Computed values

When In3AsSb2 (#44) (+2.25% isotropic strain within the (001) plane) is calculated with PBE+rVV10L, the volume is 34 Å³ per atom. We ran PBEsol on Ru2NiCu (#160) and found that its average DOS within approximately ±0.2 eV of the Fermi level is 1.127 states/eV per atom and its average Fermi velocity is 3.324 10⁵ m/s.